Computed values

With EAM (force field), we obtain for the (10-10) surface of nickel monoaluminide in R-3m (7.1 Å thick) a surface energy of 1.78 J/m². Calculations on the (10-10) surface of magnesium silicon nitride in R-3m (5.7 Å thick) with PET-OMat-S (machine-learned potential) yield a surface energy of 3.20 J/m². With RPBE, we obtain for the (110) surface of Fe3Sn in Fm-3m (8.4 Å film) (remark: doubtful: it includes the strain energy of another functional's geometry) a surface energy of 1.39 J/m². With r²SCAN, we obtain for the (010) surface of Al3Cu2Ir in Cmmm (12.5 Å thick) (remark: doubtful: it includes the strain energy of another functional's geometry) a surface energy of 1.35 J/m². With GGA-PBE, we obtain for the (100) surface of Na4MgTe2Cl2 in I4/mmm (8.8 Å film) a surface energy of 0.16 J/m². Calculations on the (010) surface of tin monosulfide in Pnma (4.0 Å thick) with GGA-PBEsol yield a surface energy of 0.34 J/m². Calculations on the (010) surface of ordered Sn0.5Si0.5O2 in Cmmm (9.8 Å thick) with RPBE (remark: doubtful: it includes the strain energy of another functional's geometry) yield a surface energy of 0.95 J/m². Calculations on the (010) surface of Al3Cu2 in C2/m (8.7 Å thick) with PBE+D3(BJ) (remark: doubtful: it includes the strain energy of another functional's geometry) yield a surface energy of 1.63 J/m². With SevenNet-l3i5+D3(BJ) (machine-learned potential), we obtain for the (100) surface of Ca2As in I4/mmm (6.9 Å film) a surface energy of 0.64 J/m². Calculations on the (110) surface of NiH in Fm-3m (9.1 Å film) with GGA-PBEsol yield a surface energy of 1.99 J/m². Calculations on the (11-20) surface of ordered Mg0.5Zn0.5O in P3m1 (9.9 Å thick) with MACE-MPA-0 (machine-learned potential) yield a surface energy of 1.13 J/m². With PET-OMAD-S (machine-learned potential), we obtain for the (001) surface of titanium nitride (18.9 Å thick) a surface energy of 1.37 J/m². With GGA-PBEsol, we obtain for the (100) surface of orthorhombic ZnGeN2 in Pna21 (8.2 Å film) a surface energy of 1.73 J/m². With GGA-PBEsol, we obtain for the (110) surface of RhMn in Pm-3m (12.7 Å thick) a surface energy of 2.28 J/m². With GGA-PBE, we obtain for the (101) surface of ThCr2Si2-type Co2SrP2 (10.6 Å thick) (remark: doubtful: it includes the strain energy of another functional's geometry) a surface energy of 1.12 J/m². With GGA-PBEsol, we obtain for the (010) surface of NiPtTi2Si2 in P21/m (7.4 Å thick) a surface energy of 2.67 J/m². With GGA-PBEsol, we obtain for the (11-20) surface of InAlN2 in R3m (5.0 Å film) a surface energy of 1.72 J/m². With rev-vdW-DF2, we obtain for the (100) surface of B27 titanium monosilicide (16.3 Å thick) (remark: doubtful: it includes the strain energy of another functional's geometry) a surface energy of 2.58 J/m². Calculations on the (11-20) surface of CSi3 in R3m (5.1 Å thick) with PET-OMAD-S (machine-learned potential) yield a surface energy of 1.18 J/m². With GGA-PBE, we obtain for the (11-20) surface of WHfN2 in P-6m2 (8.8 Å thick) a surface energy of 2.30 J/m². Calculations on the (100) surface of delta-Ni3Ta (4.2 Å thick) with GGA-PBE yield a surface energy of 2.18 J/m². With GGA-PBE, we obtain for the (0001) surface of Ni2In3 in P-3m1 (10.7 Å film) a surface energy of 0.99 J/m². Calculations on the (101) surface of RuNiSi4 in P4/mmm (6.4 Å film) with GGA-PBEsol yield a surface energy of 1.29 J/m². Calculations on the (11-20) surface of AgCrTe2 in R3m (8.2 Å film) with DFT-LDA (remark: doubtful: it includes the strain energy of another functional's geometry) yield a surface energy of 0.54 J/m².